DFT results

Formula & Symmetry & Functional & Square-wire resistivity ρ (w = 8 nm, T = 300 K) [μΩ-cm] \\
\hline
Hf2BBi & #166 & DFT-PBEsol & 35.1 \\
Ti2NH & #11 & DFT-PBEsol & 40.1 \\
ZrBeB & P63/mmc & DFT-PBEsol & 24.7 \\
Ti7C & #160 & DFT-PBEsol & 62.2 \\
V2CP MAX phase & - & DFT-PBEsol & 29.1 \\
Cu3Ca2NaSb3 & #187 & DFT-PBEsol & 28.2 \\
CaF & #129 & DFT-PBEsol & 18.6 \\
Sr2N & #166 & DFT-PBEsol & 30.5 \\
AlPd5P & #123 & DFT-PBEsol & 41.4 \\
Zr2PN & #194 & DFT-PBEsol & 46.2 \\
Hf2BTe MAX phase & - & DFT-PBEsol & 42.2 \\
Al2Pd2Ba & #139 & DFT-PBEsol & 20.8 \\
AuSrSi & #187 & DFT-PBEsol & 27.2 \\
OsAcN2 & #123 & DFT-PBEsol & 10.4 \\
KBe2Sb2 & I4/mmm & DFT-PBEsol & 27.7 \\
GaLuC & #63 & DFT-PBEsol & 38.6 \\
In2Cd2LuLa & #156 & DFT-PBEsol & 56.0 \\
LaSi & #63 & DFT-PBEsol & 40.2 \\
La2AlSi2 & Immm & DFT-PBEsol & 59.3 \\
PtMg2 & #140 & DFT-PBEsol & 30.1 \\
PtLa & #63 & DFT-PBEsol & 20.2 \\
InCdTi4C2 & #187 & DFT-PBEsol & 17.7 \\
Ti4SnC3 & R-3m & DFT-PBEsol & 32.8 \\
BiAu2Mg3 & #123 & DFT-PBEsol & 15.9 \\